Calculated properties

α-cristobalite SiO2(101) surface with 4.9 single silanol groups per nm², band of the O-H stretch of hydrogen-bonded OH bonded to Si (one mode per cell) at the reacting site after the step O-H* + HfCp(NMe2)3 → O-Hf(NMe2)3* + CpH, 1.6 nm² cell by PBEsol (remark: not checked against measurements; the product may have lower forms; rough, from few k-points) -> infrared intensity (per cell, summed over both in-plane directions) 2500 km/mol